Computed values

Formula, Space group, experimental value, Method, E_f [eV atom⁻¹]
Sm2Th3O9, I-4m2, -, r²SCAN, -3.97
strontium metatantalate (SrTa2O6), Pbam, -, PBE, -3.00
LuY2H4, P-3m1, -, r²SCAN, -0.62
CsP2ON3, Imma, -, r²SCAN+rVV10, -1.11
TiMnFe, Cmcm, -, PBE, -0.27
ScRe5B3, Fmmm, -, r²SCAN, -0.27
lithium hexafluorobismuthate (LiBiF6), P42/m, -, r²SCAN, -2.31
LiNiGa2, Fm-3m, -, PBE, -0.38
CaFe4As2, P42/mnm, -, r²SCAN, -0.33
NaAg4Mn2Cl12, P2/m, -, r²SCAN+U+rVV10, -1.01
AlBN2, I-42d, -, r²SCAN, -1.23
As2Te, P-3m1, -, r²SCAN+rVV10, 0.05
antimony trioxide (Sb2O3), P3221, Sb2O3 (phase not stated): formation enthalpy -164.9 kcal/mol (298 K), PBE, -1.08
Cd3AsI3, Cm, -, r²SCAN+rVV10, -0.49
LuF3, P63/m, "LuF3 (orthorhombic, Pnma): formation enthalpy -1681.1 kJ/mol (298 K)", r²SCAN+rVV10, -4.43
Nb3Ru5B2, P4/mbm, -, PBE, -0.46
CuAlSnSe4, I-4, -, HSEsol, -0.63
tetragonal Rh2CoSb, -, -, PBE, -0.17
Cs10Pd3Pt2, Immm, -, PBE, 0.02
Rb2Pt3Nb2O12, C2/m, -, r²SCAN+rVV10, -1.69
Ti4Ta5Ru9, P-3m1, -, PBE, -0.51
LiZn2AlS4, P-42m, -, r²SCAN, -1.21
bismuth oxide (Bi2O3), Pmn21, "Bi2O3 (monoclinic, P21/c): formation enthalpy -574 kJ/mol (298 K)", r²SCAN+rVV10, -1.26
LiSr2AlGe2, Imm2, -, r²SCAN, -0.56
CsPbGdS4, P21, -, r²SCAN+rVV10, -1.25
ramsdellite manganese dioxide, -, "formation enthalpy -520.1 kJ/mol (orthorhombic, 298 K)", r²SCAN, -2.00
KInF4, Cmc21, -, r²SCAN, -2.92
IrTeBr, C2/m, -, optB86b-vdW, -0.19
Sr2Cu9Ga8, R-3m, -, r²SCAN, -0.19
CsCdAs, P-6m2, -, HSEsol, -0.46
SrZn2Sn2, P21/m, -, r²SCAN, -0.40
BeAl3B5, P-62m, -, PBE, 0.03